Simulation summary

With harmonic transition-state theory on r2SCAN+rVV10//rev-vdW-DF2, we obtain for the reaction Ru(tmm)(CO)3* → Ru(tmm)(CO)2* + CO* on Ru(0001) precovered with 5.0 O per nm² (1.59 nm² cell, tmm: trimethylenemethane) (remark: the same calculation in rev-vdW-DF2 missed its lab check on clean surfaces' barriers; may be too fast, as any rise to the separated fragments isn't counted) a log10(k_f/s⁻¹) at 200 °C of 11.5, a log10(k_f/s⁻¹) at 300 °C of 11.7, a log10(k_f/s⁻¹) at 400 °C of 11.9 and a log10 of the probability of reaction per impinging gas molecule at 300 °C, provided the layer does not block it of 0.0. Calculations on the surface reaction CH2CC* + O* ⟶ CHCC* + OH* on the Mo(110) slab with harmonic transition-state theory on r2SCAN+rVV10//rev-vdW-DF2 (remark: the same calculation in rev-vdW-DF2 missed its lab check on barriers) yield a log10 of the forward reaction rate per site in s⁻¹ at unit coverages and 200 °C of -1.8, a log10 of the forward reaction rate per site in s⁻¹ at unit coverages and 300 °C of 0.8, a log10 of the forward reaction rate per site in s⁻¹ at unit coverages and 400 °C of 2.6 and a log₁₀(k_−1/s⁻¹), reverse step, per site with θ = 1 for each reacting adsorbate, T = 300 °C of 6.5.